Calculated properties

F at the O position neighboring Mg at the Al position in theta-Al2O3 (charge -1, spin 1/2, on the O site with 3 Al at a mean 1.83 Å and the Al site with 6 O at a mean 1.93 Å, about C1 symmetry, nucleus: F with 2 Al at 1.85 to 1.89 Å and 1 Mg at 2.14 Å, part of the defect, 1.89 Å from the atom with the most spin) was studied in HSE06 (remark: this charge is never the stable one; in a test radical the isotropic part was over 25% off the all-electron value), where its smallest-magnitude principal value of the ¹⁹F hyperfine tensor equals 1062 MHz, its principal value of A(¹⁹F) with the second-largest magnitude equals 1067 MHz, its principal fluorine-19 hyperfine coupling of greatest magnitude equals 1227 MHz and its AFC^core(¹⁹F) equals -12.7 MHz.